DFT results

| formula | case | functional | remark | initial-state chemical shift of the O 1s binding energy from its mean in the defect-free film [eV] | change in the atom's initial-state O 1s binding energy on introducing the defect [eV] |
|---|---|---|---|---|---|
| amorphous In-Zn-O with In:Zn = 5:1 | O atom (neighbours In at 2.11 Å (which has 5 O), In at 2.25 Å (6 O), In at 2.30 Å (5 O), In at 2.34 Å (6 O); 2.25 Å from the defect) at an O vacancy (charge +2; the missing O was bonded to 4 In; nearest metals In at 2.3 Å, In at 2.7 Å, In at 2.7 Å, In at 2.8 Å and In at 3.4 Å) | r2SCAN meta-GGA | not checked against measurements; a learned potential made the glass; without the cell's charged background, about 0.2 eV higher per unit of positive charge; with the core hole its sign may differ | 1.08 | 0.67 |
| amorphous Ga-Zn-O with Ga:Zn = 1:2 | O atom (neighbours Ga at 1.85 Å (which has 4 O), Ga at 1.90 Å (4 O), Zn at 1.94 Å (4 O); 2.88 Å from the defect) at an O vacancy (charge +2; the missing O was bonded to 1 Ga and 3 Zn; nearest metals Zn at 2.1 Å, Ga at 2.3 Å, Zn at 2.5 Å, Zn at 2.7 Å and Zn at 2.9 Å) | r2SCAN meta-GGA | not checked against measurements; a learned potential made the glass; includes a lasting rearrangement of the glass; without the cell's charged background, about 0.2 eV higher per unit of positive charge; with the core hole its sign may differ | 0.82 | 0.68 |
| amorphous In-Zn oxide (In:Zn = 1:3) | O atom (bonded to 1 In and 3 Zn; 3.42 Å from the defect) at an O vacancy with one H 3.4 Å away (charge -1; as H on metal; the missing O was bonded to 4 Zn; the metals nearest to the vacant site are In at 1.8 Å, Zn at 1.9 Å, Zn at 1.9 Å, Zn at 2.7 Å and Zn at 3.1 Å) | r2SCAN meta-GGA | not checked against measurements; a learned potential made the glass; it may ionize in a larger cell; metals trap two of the electrons, and in HSE06 such forms are almost never as stable as charge +1; without the cell's charged background, about 0.2 eV higher per unit of positive charge; with the core hole its sign may differ | -0.04 | 0.02 |
| a-In–Ga–Zn–O with cation ratio In:Ga:Zn = 2:1:2 | O atom (bonded to 2 In and 1 Zn; 3.43 Å from the defect) at an O vacancy with one H 3.5 Å away (charge -1; as H on metal; the missing O was bonded to 2 In and 1 Zn; the metals nearest to the vacant site are In at 1.6 Å, Zn at 1.7 Å, Zn at 1.8 Å, In at 3.6 Å and Zn at 4.0 Å) | r2SCAN meta-GGA | not checked against measurements; a learned potential made the glass; metals trap two of the electrons, and in HSE06 such forms are almost never as stable as charge +1; without the cell's charged background, about 0.2 eV higher per unit of positive charge; with the core hole its sign may differ | -0.72 | -0.25 |